First-principles data

terbium formate [R3m] by DFT-r2SCAN => maximum phonon frequency 3067 cm^-1, first moment of the normalized phonon density of states 839 cm^-1, TD derived from the average phonon frequency 1610 K, width of the largest phonon bandgap 1360 cm^-1, zero-point energy (ZPE) 156.1 meV atom⁻¹, specific isochoric heat capacity cv at T = 298 K 0.590 J/g·K
NaC6O2Br4 [P21/c] by r2SCAN+rVV10 (remark: may be too low, without LO-TO splitting) => maximum phonon frequency 1583 cm^-1
CaV2(PO4)3 [C2] by r2SCAN+U => maximum phonon frequency 1203 cm^-1, highest zone-center longitudinal optical phonon frequency 1203 cm^-1, first moment of the normalized phonon density of states 485 cm^-1, TD derived from the average phonon frequency 931 K, width of the largest phonon bandgap 180 cm^-1, zero-point energy (ZPE) 90.2 meV atom⁻¹
ZnSiAsP [I212121] by DFT-r2SCAN => maximum phonon frequency 480 cm^-1, highest zone-center longitudinal optical phonon frequency 480 cm^-1, first moment of the normalized phonon density of states 251 cm^-1, TD derived from the average phonon frequency 481 K, width of the largest phonon bandgap 52 cm^-1, zero-point energy (ZPE) 46.6 meV atom⁻¹
VSiO3 [C2/c] by r2SCAN+U => maximum phonon frequency 1130 cm^-1, highest zone-center longitudinal optical phonon frequency 1117 cm^-1, first moment of the normalized phonon density of states 482 cm^-1, TD derived from the average phonon frequency 925 K, width of the largest phonon bandgap 93 cm^-1, zero-point energy (ZPE) 89.7 meV atom⁻¹
Cs2HAsO4·2H2O [P21/c] by DFT-r2SCAN => maximum phonon frequency 3425 cm^-1, highest zone-center longitudinal optical phonon frequency 3425 cm^-1, first moment of the normalized phonon density of states 794 cm^-1, TD derived from the average phonon frequency 1524 K, width of the largest phonon bandgap 996 cm^-1, zero-point energy (ZPE) 147.7 meV atom⁻¹
Pd2P2O7 [C2/c] by DFT-r2SCAN => maximum phonon frequency 1217 cm^-1, highest zone-center longitudinal optical phonon frequency 1210 cm^-1, first moment of the normalized phonon density of states 488 cm^-1, TD derived from the average phonon frequency 936 K, width of the largest phonon bandgap 129 cm^-1, zero-point energy (ZPE) 90.7 meV atom⁻¹
Heusler YAu2In [Fm-3m] by DFT-r2SCAN => maximum phonon frequency 163 cm^-1, first moment of the normalized phonon density of states 88 cm^-1, TD derived from the average phonon frequency 168 K, width of the largest phonon bandgap 34 cm^-1, zero-point energy (ZPE) 16.3 meV atom⁻¹, specific isochoric heat capacity cv at T = 298 K 0.164 J/g·K
Co3TeO8 [R-3m] by r2SCAN+U+rVV10 (remark: may be too low, without LO-TO splitting) => maximum phonon frequency 678 cm^-1
CaZrRuO6 [P-31c] by DFT-r2SCAN (remark: may be too low, without LO-TO splitting) => maximum phonon frequency 691 cm^-1
MgInCr4Se8 [F-43m] by DFT-r2SCAN => maximum phonon frequency 282 cm^-1, first moment of the normalized phonon density of states 170 cm^-1, TD derived from the average phonon frequency 326 K, width of the largest phonon bandgap 9 cm^-1, zero-point energy (ZPE) 31.6 meV atom⁻¹, specific isochoric heat capacity cv at T = 298 K 0.335 J/g·K
ZnMnTe2 [P-4m2] by r2SCAN+rVV10 => maximum phonon frequency 221 cm^-1, highest zone-center longitudinal optical phonon frequency 221 cm^-1, first moment of the normalized phonon density of states 128 cm^-1, TD derived from the average phonon frequency 245 K, width of the largest phonon bandgap 26 cm^-1, zero-point energy (ZPE) 23.8 meV atom⁻¹
ordered Cd0.5Zn0.5Se [R3m] by r2SCAN+rVV10 => maximum phonon frequency 240 cm^-1, highest zone-center longitudinal optical phonon frequency 240 cm^-1, first moment of the normalized phonon density of states 138 cm^-1, TD derived from the average phonon frequency 264 K, width of the largest phonon bandgap 0 cm^-1, zero-point energy (ZPE) 25.6 meV atom⁻¹
YCu2F6 [C2/m] by DFT-r2SCAN (remark: may be too low, without LO-TO splitting) => maximum phonon frequency 492 cm^-1
MgRuF6 [R-3] by DFT-r2SCAN => maximum phonon frequency 692 cm^-1, highest zone-center longitudinal optical phonon frequency 692 cm^-1, first moment of the normalized phonon density of states 310 cm^-1, TD derived from the average phonon frequency 595 K, width of the largest phonon bandgap 88 cm^-1, zero-point energy (ZPE) 57.6 meV atom⁻¹
AgCO3 [C2/c] by DFT-r2SCAN => maximum phonon frequency 1461 cm^-1, first moment of the normalized phonon density of states 512 cm^-1, TD derived from the average phonon frequency 982 K, width of the largest phonon bandgap 289 cm^-1, zero-point energy (ZPE) 95.2 meV atom⁻¹, specific isochoric heat capacity cv at T = 298 K 0.483 J/g·K
manganese thiochromite [C2/m] by DFT-r2SCAN => maximum phonon frequency 381 cm^-1, highest zone-center longitudinal optical phonon frequency 377 cm^-1, first moment of the normalized phonon density of states 236 cm^-1, TD derived from the average phonon frequency 453 K, width of the largest phonon bandgap 6 cm^-1, zero-point energy (ZPE) 43.9 meV atom⁻¹
BaRuOF4 [Pbcm] by DFT-r2SCAN => maximum phonon frequency 784 cm^-1, highest zone-center longitudinal optical phonon frequency 784 cm^-1, first moment of the normalized phonon density of states 278 cm^-1, TD derived from the average phonon frequency 532 K, width of the largest phonon bandgap 41 cm^-1, zero-point energy (ZPE) 51.6 meV atom⁻¹
C14H10Li2O6 [P21/c] by r2SCAN+rVV10 => maximum phonon frequency 3516 cm^-1, highest zone-center longitudinal optical phonon frequency 3516 cm^-1, first moment of the normalized phonon density of states 1020 cm^-1, TD derived from the average phonon frequency 1957 K, width of the largest phonon bandgap 1458 cm^-1, zero-point energy (ZPE) 189.7 meV atom⁻¹
Rb2GeS3 [C2/m] by r2SCAN+rVV10 => maximum phonon frequency 466 cm^-1, highest zone-center longitudinal optical phonon frequency 466 cm^-1, first moment of the normalized phonon density of states 165 cm^-1, TD derived from the average phonon frequency 317 K, width of the largest phonon bandgap 51 cm^-1, zero-point energy (ZPE) 30.8 meV atom⁻¹
La2Cu2O2SeS [P4mm] by DFT-r2SCAN => maximum phonon frequency 551 cm^-1, highest zone-center longitudinal optical phonon frequency 551 cm^-1, first moment of the normalized phonon density of states 195 cm^-1, TD derived from the average phonon frequency 374 K, width of the largest phonon bandgap 27 cm^-1, zero-point energy (ZPE) 36.3 meV atom⁻¹
Bi4SnTe7 [P-3m1] by r2SCAN+rVV10 => maximum phonon frequency 145 cm^-1, first moment of the normalized phonon density of states 82 cm^-1, TD derived from the average phonon frequency 157 K, width of the largest phonon bandgap 0 cm^-1, zero-point energy (ZPE) 15.3 meV atom⁻¹, specific isochoric heat capacity cv at T = 298 K 0.160 J/g·K
AsSeI [P21/c] by r2SCAN+rVV10 => maximum phonon frequency 268 cm^-1, highest zone-center longitudinal optical phonon frequency 268 cm^-1, first moment of the normalized phonon density of states 120 cm^-1, TD derived from the average phonon frequency 231 K, width of the largest phonon bandgap 21 cm^-1, zero-point energy (ZPE) 22.4 meV atom⁻¹
ordered Bi2Te2.5Se0.5 [C2/m] by r2SCAN+rVV10 (remark: has imaginary modes; may be too low, without LO-TO splitting) => maximum phonon frequency 153 cm^-1